Computed values

(111)-oriented silicon with hydrogen surface termination outside the reaction site, band of the Ge-H stretch of GeH bonded to three Si (one mode per cell) at the reacting site before the step Cl* + H* → HCl(g) (at two neighbouring top atoms (Ge-Cl and Ge-H)), simulation cell of 1.2 nm² | GGA-PBEsol | harmonic vibrational wavenumber ν̃: 2020 cm^-1
α-cristobalite SiO<sub>2</sub>(101) slab bearing 4.9 single silanols (≡Si-OH) per square nanometer of surface, band of the bend of OH bonded to two Hf (the lower in wavenumber of 2 such; one mode per cell) at the reacting site after the step Hf-O-H* + Hf(NMe2)4 → Hf-O-Hf(NMe2)3* + HNMe2 (earlier: HfCl4 binds at O-H and loses Cl as HCl, then H2O replaces the grafted group's Cl with OH, releasing HCl (three times)), simulation cell of 1.6 nm² | r2SCAN+rVV10 (remark: such values missed their lab check in r2SCAN+rVV10; the product may have lower forms) | harmonic vibrational wavenumber ν̃: 481 cm^-1 | harmonic wavenumber with deuterium substituted for hydrogen: 375 cm^-1
theta-aluminum oxide, H in an interstitial position next to N substituting for O, charge 0, at a 3-fold site of O, Cs symmetry, local vibrational mode: the highest of 2, mainly a stretch of N-H | HSE06 at r2SCAN's lattice | ω<sub>harm</sub>: 3586 cm^-1
wurtzite aluminum nitride, Si substituting for Al next to B substituting for Al, charge 0, C1 symmetry, local vibrational mode: the highest of 3, mainly a stretch of N-Si | HSE06 at r2SCAN's lattice | ω<sub>harm</sub>: 972 cm^-1
β-Si3N4(0001) with 6.0 NH2 and 6.0 NH per nm², band of the Si-N stretch of NH2 bonded to Mo and Si (one mode per cell) at the reacting site after the step Mo(CO)6 → Mo(CO)5* + CO, 1.5 nm² cell | GGA-PBEsol (remark: such values missed their lab check in r2SCAN+rVV10; the product may have lower forms) | harmonic vibrational wavenumber ν̃: 774 cm^-1
a-InGaZnO<sub>4</sub> (6.9 OH/nm²), gain peak (mostly the umbrella of CH3 bonded to Ga) in the infrared difference spectrum (after less before, reacting groups only, field normal to the surface, 20 cm-1 line width) of the step O-GaMe2* + H2O → O-GaMe(OH)* + CH4 (earlier: GaMe3 binds at O-H and loses Me as CH4), simulation cell of 1.2 nm² | r2SCAN+rVV10 (remark: such values missed their lab check in r2SCAN+rVV10; one small patch, and a learned potential made the glass; the product may have lower forms) | harmonic vibrational wavenumber ν̃: 1230 cm^-1
zinc-blende GaAs [F-43m], Si on As's site next to Te on As's site, charge 0, Cs symmetry, local vibrational mode: the 3rd highest of 3, mainly a stretch of Ga-Si | PBEsol at r2SCAN's lattice | harmonic vibrational frequency (64-site supercell, single k-point): 369 cm^-1
bare iridium (111) substrate, gain peak (mostly the antisymmetric C-H stretch of CH3 bonded to Pt) in the infrared difference spectrum (after less before, reacting groups only, field normal to the surface, 20 cm-1 line width) of the step Pt(MeCp)Me3 → Pt(MeCp)Me2* + Me*, simulation cell of 1.0 nm² | r2SCAN+rVV10 (remark: such values missed their lab check in r2SCAN+rVV10; other bonds also changed, which the equation doesn't show; the product may have lower forms) | harmonic vibrational wavenumber ν̃: 3101 cm^-1
bare molybdenum (110) substrate, band of the scissor of CH2 bonded to two Mo and N (one mode per cell) at the reacting site after the step NMe2* → MeN=CH2* + H* (earlier: NMe2 is adsorbed alone), simulation cell of 1.1 nm² | GGA-PBEsol (remark: such values missed their lab check in r2SCAN+rVV10; the product may have lower forms) | harmonic vibrational wavenumber ν̃: 1397 cm^-1
aminated monoclinic HfO2(001), with 3.8 bridging NH2 and 3.8 bridging OH per nm², band of the symmetric N-H stretch of NH2 bonded to two Hf (3 modes per cell) at the reacting site before the step N-H* + HfCl4 → N-HfCl3* + HCl, 1.1 nm² cell | GGA-PBEsol (remark: such values missed their lab check in r2SCAN+rVV10) | intensity-weighted average harmonic wavenumber: 3397 cm^-1